{"formula": "Ga1 La1 Te2", "sg": "#26", "xc": "HISS", "cell volume per atom [Å³/atom]": 29.4}
{"formula": "As4 Ga5 N1", "sg": "#119", "xc": "PET-MAD-S 1.6 (machine-learned potential)", "compression modulus [GPa]": 79}
{"formula": "Al2AsSb", "sg": "R3m", "case": "+1% uniaxial strain along [11-20]", "xc": "DFT-PBEsol", "lowest optical phonon frequency at Γ (imaginary shown as negative) [cm-1]": 55.79, "average lattice thermal conductivity at 300 K [W/m·K]": 32.63, "κ_ph(300 K) perpendicular to the c axis [W/m·K]": 35.30, "c-axis lattice thermal conductivity at 300 K [W/m·K]": 27.29, "mean phonon thermal conductivity κ_ph at 300 K, excluding phonon-isotope scattering [W/m·K]": 33.11}
{"formula": "Ca1 Mg1 Se2", "sg": "#160", "xc": "DFT-PBEsol", "elastic stiffness coefficient c33 [GPa]": 68.31, "elastic stiffness coefficient c44 [GPa]": 1.93, "Poisson's ratio ν_H in the Hill approximation": 0.430}
{"formula": "wurtzite lanthanum nitride", "xc": "DFT-r2SCAN", "calculated minimum vertical band gap [eV]": 1.764}
{"formula": "ordered Sr0.5Ca0.5AgAuSi2", "sg": "#21", "case": "cell parameters taken from SrCaAg2Cu2Si4", "xc": "MACE-MPA-0 (machine-learned potential)", "remark": "without LO-TO splitting", "maximum zone-center phonon frequency (no LO-TO splitting) [cm-1]": 460}
{"formula": "Br1 Cl3 Cs1 In1 Rb2", "sg": "#6", "xc": "DFT-r2SCAN", "theoretical density [g/cm^3]": 3.273, "average distance from each atom to its closest neighbor [Å]": 3.235, "cell parameter a [Å]": 8.216, "cell parameter along the b axis [Å]": 4.765, "lattice constant c [Å]": 8.299, "lattice angle β of the conventional cell [degrees]": 109.2}
{"formula": "Au1 Cu1 Ga2 Se4", "sg": "#121", "xc": "DFT-PBEsol", "calculated bandgap energy [eV]": 0.00}